Computed values

| Crystal | Space group | System | Functional | Remark | Result |
|---|---|---|---|---|---|
| monoclinic AsSb5Y6 | C2/m, No. 12 | - | r2SCAN | - | E_f -1.47 eV atom⁻¹ |
| monoclinic B8Co3Fe5 | Cm, No. 8 | - | r2SCAN | - | length of lattice vector a 10.77 Å; lattice constant b 5.890 Å; unit-cell edge length c 3.968 Å |
| tetragonal MoNb4 (110) surface | I4/m, No. 87 | 15.4 Å thick film | LDA | doubtful: it includes the strain energy of another functional's geometry | surface energy γ 2.88 J/m² |
| monoclinic La3Si4Sr3 | C2, No. 5 | neutral Si vacancy (site 2 of 3), periodic cell with 30 atoms | HSE06 | - | near-Fermi-level density of states (DOS, window half-width ≈ 0.4 eV) 0.393 states/eV per atom |
| cubic CuGaIrV | F-43m, No. 216 | - | r2SCAN | without LO-TO splitting | highest Γ-point phonon frequency 215 1/cm |
| monoclinic Pb4S4SeSn (010) surface | Cm, No. 8 | 8.4 Å thick film | LDA | - | electron affinity (EA) 3.52 eV |
| BC8 Si (110) surface | - | slab thickness 7.0 Å, H-passivated | r2SCAN | - | IP 4.82 eV |
| tetragonal C4CoCsO4 | I-4, No. 82 | neutral Co vacancy, supercell size: 40 atoms, reference: pure elements | PBEsol | - | formation energy E_f 5.73 eV |
| monoclinic C4Sc2Zr3 (110) surface | C2/m, No. 12 | 12.5 Å thick film | r2SCAN | - | work function φ 3.42 eV |
| trigonal MgSnYb | P31m, No. 157 | Ga substituting for Sn (next to 3 Mg and 6 Yb), 1 in every 9 substituted | mBEEF | 4f levels left out | theoretical electronic gap between occupied and empty levels 0.000 eV |
| monoclinic PtSiY2 | P21/m, No. 11 | - | PBEsol | - | average volume per atom 21.8 A^3/atom |
| trigonal CrCs2H6Mg | P-3m1, No. 164 | neutral interstitial Cs, periodic cell with 30 atoms | PBEsol | - | net magnetic moment of the simulation cell (spin only) 4.999 μ_B; largest local magnetic moment (spin contribution) 1.670 μ_B |